DFT results

Y6SiAs2S3 (C2/m) was studied in DFT-r2SCAN, where its band center ε_4p − EF of occupied As states equals -3.16 eV, its 3p-projected electron count per S site in the occupied bands equals 4.7 and its band center ε_3p − EF of occupied S states equals -5.07 eV.